r2SCAN predicts that B substituting for Ge (site 4 of 4) in Sn5Ge7 in P-4m2 (1 in 14) has a density of states within about 0.4 eV of the Fermi energy of 0.129 states/eV per atom.

PBEsol gives C_N (site 3 of 4) in Hf₆ZrN₇ (hafnium zirconium nitride) in C2/m (1/21 substitution) a density of states within about 0.4 eV of the Fermi energy of 0.297 states/eV per atom.

HISS gives Sn_Zn (next to 1 Co, 2 Mg and 9 Zn) in MgCoZn₁₁ intermetallic in P1̄ (1/22 substitution) a density of states within about 0.4 eV of the Fermi energy of 0.239 states/eV per atom.

AM05 gives a neutral Ir vacancy in Ta7Ir in Pm-3 (32-atom cell) a density of states within about 0.4 eV of the Fermi energy of 0.977 states/eV per atom.

PBEsol predicts that V_Pt (q = 0) (site 4 of 5) in NbMoPt₁₄ intermetallic in P4/mmm (32-atom supercell) has a density of states within about 0.4 eV of the Fermi energy of 0.887 states/eV per atom.

r2SCAN gives Sn_Al in Nb₅Al intermetallic in C2/m (1/4 substitution) a density of states within about 0.4 eV of the Fermi energy of 0.861 states/eV per atom.

PBEsol predicts that Ti_Hf (14-fold site) in Hf₃P (hafnium phosphide) in I4̄ (8.33% Ti substitution) has a density of states within about 0.4 eV of the Fermi energy of 0.733 states/eV per atom.

PBEsol gives La₈Ge₃Se₅ in R3̄m a density of states within about 0.4 eV of the Fermi energy of 0.353 states/eV per atom.

r2SCAN gives Cu_Al (q = 0) (next to 11 Al, 2 Cu and 2 Ru) in RuIrCu₂Al₈ intermetallic in C222 (36-atom supercell) a density of states within about 0.4 eV of the Fermi energy of 0.343 states/eV per atom.

PBEsol predicts that Cᵢ (q = 0) in Zr₂Ta₂MoC₅ (zirconium tantalum molybdenum carbide) in C2/m (30-atom supercell) has a density of states within about 0.4 eV of the Fermi energy of 0.327 states/eV per atom.

r²SCAN+D3(BJ)+SOC predicts that a neutral Be-on-Nb antisite in Be12Nb in I4/mmm (52-atom cell) has a density of states within about 0.4 eV of the Fermi energy of 0.161 states/eV per atom.

r2SCAN predicts that Ni_Si in Heusler Co₂FeSi (1/8 substitution) has a density of states within about 0.4 eV of the Fermi energy of 0.336 states/eV per atom, a near-E_F spin polarization of -1.99 %, a net μ_spin per cell of 46 μB and a maximum site-projected spin moment of 3.053 μB.

HSE06 gives Ni_Co (q = 0) in Ti₂CoNi₂Si₄ (titanium cobalt nickel silicide) in P3m1 (36-atom supercell) a density of states within about 0.4 eV of the Fermi energy of 0.189 states/eV per atom.

HSE12s predicts that LaZnC (lanthanum zinc carbide) in C2/m has a density of states within about 0.4 eV of the Fermi energy of 0.589 states/eV per atom.

PBEsol predicts that Zn_Co in SrCo₂Al₉ intermetallic in P6/mmm (1/4 substitution) has a density of states within about 0.4 eV of the Fermi energy of 0.306 states/eV per atom.

rVV10 predicts that Bi_Te (site 5 of 5) in Zr₄SnSe₅Te₅ in P3m1 (1/15 substitution) has a density of states within about 0.4 eV of the Fermi energy of 0.398 states/eV per atom.

HSE06 predicts that Si_C (site 1 of 2) in Ti₂CN in P1̄ (1/6 substitution) has a density of states within about 0.4 eV of the Fermi energy of 0.261 states/eV per atom.

r2SCAN gives a neutral La-on-Pd antisite (site 3 of 3) in Ca3La3Pd4 in C2 (30-atom cell) a density of states within about 0.4 eV of the Fermi energy of 0.790 states/eV per atom.

r²SCAN+SOC gives TiPt5Au3 in Imm2 a density of states within about 0.4 eV of the Fermi energy of 0.554 states/eV per atom.

LDA gives Hf₃ZrCN₂ in R3m a density of states within about 0.4 eV of the Fermi energy of 0.486 states/eV per atom.

v2-sregTM predicts that V_Hf (q = 0) (site 2 of 3) in Hf₃Se₂Te₄ in P3m1 (36-atom supercell) has a density of states within about 0.4 eV of the Fermi energy of 0.315 states/eV per atom.

PBEsol predicts that SrIr intermetallic in Pnma has a density of states within about 0.4 eV of the Fermi energy of 0.570 states/eV per atom.

r²SCAN+rVV10 predicts that Fe substituting for Ru (next to 2 Al, 2 Rh, 4 Ru and 6 Ti) in Ti2Ru3RhAl2 in Pmm2 (1 in 12) has a density of states within about 0.4 eV of the Fermi energy of 0.347 states/eV per atom.

r2SCAN gives Ti₂Si (titanium silicide) in I4/mcm a density of states within about 0.4 eV of the Fermi energy of 0.560 states/eV per atom.